DFT results

At the r²SCAN level, Ca3Al3N5 [P-1] (at 300 K) shows a lattice heat conductivity of 5.3 W/m·K, an isotopically pure lattice thermal conductivity of 5.3 W/m·K, a lattice thermal conductivity κL for 100 nm grains of 3.6 W/m·K, a lattice thermal diffusivity αL of 2.4 mm²/s, an isochoric heat capacity Cv of 2.26 MJ/(m³ K) and a Cv-weighted anharmonic phonon linewidth as % of frequency of 1.6.

According to r²SCAN, Ca2BiSbO6 [R3] (calculated at 600 K) has a lattice thermal conductivity along the a axis of 2.1 W/m·K, a b-axis lattice thermal conductivity of 2.1 W/m·K and a LTC along the c-axis of 1.8 W/m·K.

According to r²SCAN, scheelite-type LuVO4 [I4_1/a] (calculated at 300 K) has a lattice thermal conductivity along the a axis of 6.5 W/m·K, a b-axis lattice thermal conductivity of 6.5 W/m·K and a LTC along the c-axis of 5.3 W/m·K. As measured, LuVO4 (I41/amd) has a thermal conductivity of 7.5 W/(m K) (single crystal, along a, undoped, approximate literature average). As measured, LuVO4 (zircon type, I41/amd) has a thermal conductivity of 9.77 W/(m K) (along c).

According to r²SCAN, GdSF [P4/nmm] (calculated at 600 K) has a lattice heat conductivity of 2.5 W/m·K, an isotopically pure lattice thermal conductivity of 2.5 W/m·K, a lattice thermal conductivity κL for 100 nm grains of 2.1 W/m·K, a lattice thermal diffusivity αL of 1.0 mm²/s, an isochoric heat capacity Cv of 2.40 MJ/(m³ K) and a Cv-weighted anharmonic phonon linewidth as % of frequency of 5.2.

At the r²SCAN level, Sr2ZnS3 [Pnma] (calculated at 600 K) shows a lattice thermal conductivity along the a axis of 0.92 W/m·K, a b-axis lattice thermal conductivity of 1.5 W/m·K and a LTC along the c-axis of 0.85 W/m·K.

At the r2SCAN+rVV10 level, AlSiAsS [P3m1] (calculated at 600 K) shows a lattice thermal conductivity along the a axis of 21 W/m·K, a b-axis lattice thermal conductivity of 21 W/m·K and a LTC along the c-axis of 1.4 W/m·K.

At the r²SCAN level, ScZr3Sb2 [I4mm] (at 300 K) (remark: metallic, and in good metals electrons carry most of the heat; the lattice part leaves out scattering by electrons, so may be too high) shows a lattice thermal conductivity along the a axis of 13 W/m·K, a b-axis lattice thermal conductivity of 13 W/m·K and a LTC along the c-axis of 5.3 W/m·K.

According to r²SCAN, double perovskite Sr2YbNbO6 (calculated at 600 K) has a lattice heat conductivity of 1.8 W/m·K, an isotopically pure lattice thermal conductivity of 1.8 W/m·K, a lattice thermal conductivity κL for 100 nm grains of 1.6 W/m·K, a lattice thermal diffusivity αL of 0.63 mm²/s, an isochoric heat capacity Cv of 2.84 MJ/(m³ K) and a Cv-weighted anharmonic phonon linewidth as % of frequency of 7.4.

According to r2SCAN+rVV10, CsCeTe4 [P4/nbm] (calculated at 300 K) has a lattice heat conductivity of 0.96 W/m·K, an isotopically pure lattice thermal conductivity of 0.96 W/m·K, a lattice thermal conductivity κL for 100 nm grains of 0.72 W/m·K, a lattice thermal diffusivity αL of 0.90 mm²/s, an isochoric heat capacity Cv of 1.06 MJ/(m³ K) and a Cv-weighted anharmonic phonon linewidth as % of frequency of 3.0.

At the r²SCAN level, Cu2ScGaO4 [P-3m1] (calculated at 600 K) shows a lattice thermal conductivity along the a axis of 6.4 W/m·K, a b-axis lattice thermal conductivity of 6.4 W/m·K and a LTC along the c-axis of 9.9 W/m·K.

According to r²SCAN, Sr2SnO(PO4)2 [C2/c] (calculated at 300 K) has a lattice thermal conductivity along the a axis of 2.0 W/m·K, a b-axis lattice thermal conductivity of 1.5 W/m·K and a LTC along the c-axis of 1.8 W/m·K.

According to r²SCAN, Li2GeF6 [P42/mnm] (at 300 K) has a lattice heat conductivity of 3.7 W/m·K, an isotopically pure lattice thermal conductivity of 3.7 W/m·K, a lattice thermal conductivity κL for 100 nm grains of 3.1 W/m·K, a lattice thermal diffusivity αL of 1.1 mm²/s, an isochoric heat capacity Cv of 3.25 MJ/(m³ K) and a Cv-weighted anharmonic phonon linewidth as % of frequency of 4.8.

According to r2SCAN+U, CrWF6 [R-3] (calculated at 300 K) has a lattice thermal conductivity along the a axis of 8.2 W/m·K, a b-axis lattice thermal conductivity of 8.2 W/m·K and a LTC along the c-axis of 11 W/m·K.

At the r²SCAN level, AgZn2GaO4 [I-42m] (calculated at 300 K) shows a lattice thermal conductivity along the a axis of 3.7 W/m·K, a b-axis lattice thermal conductivity of 3.7 W/m·K and a LTC along the c-axis of 3.8 W/m·K.

According to r2SCAN+U, double perovskite Sr2CoUO6 (calculated at 300 K) has a lattice thermal conductivity along the a axis of 3.2 W/m·K, a b-axis lattice thermal conductivity of 2.9 W/m·K and a LTC along the c-axis of 3.2 W/m·K.

At the r2SCAN+rVV10 level, AgInSiSe4 [I-4] (calculated at 600 K) shows a lattice heat conductivity of 0.96 W/m·K, an isotopically pure lattice thermal conductivity of 0.97 W/m·K, a lattice thermal conductivity κL for 100 nm grains of 0.71 W/m·K, a lattice thermal diffusivity αL of 0.60 mm²/s, an isochoric heat capacity Cv of 1.60 MJ/(m³ K) and a Cv-weighted anharmonic phonon linewidth as % of frequency of 5.2.